rhombohedral Ti2CoNi2Si10 in R-3m, no. 166, neutral Va_Ni, 45-atom cell by DFT (r2SCAN) → electronic DOS in a window of about ±0.4 eV centered on the Fermi energy 0.297 states/eV per atom
tetragonal ScPd2Ag in P4/mmm, no. 123, neutral Pd_Ag, 32-atom cell by hybrid DFT (HSE06) → electronic DOS in a window of about ±0.4 eV centered on the Fermi energy 0.108 states/eV per atom
tetragonal CaZr4Zn5 in P4/mmm, no. 123 by PET-OMAD-S (machine-learned potential) → enthalpy of formation -0.3 eV atom⁻¹
Ti2PdN in P63/mmc, (11-20) surface, 5.9 Å film by r2SCAN+D3(BJ)-ATM (remark: doubtful: it includes the strain energy of another functional's geometry) → surface energy 2.4 J/m^2